HSE06 gives C on B's site next to a vacancy of B in h-BN in P63/mmc (at the measured lattice, charge -1, spin 1/2, about Cs symmetry, nucleus: B with 3 N at 1.39 to 1.47 Å, 1.39 Å from the atom with the most spin) (remark: in a test radical the isotropic part was over 25% off the all-electron value) an isotropic ¹¹B hyperfine coupling a of -8.58 MHz and an axial ¹¹B hyperfine coupling b (A∥ = a + 2b) of 3.39 MHz.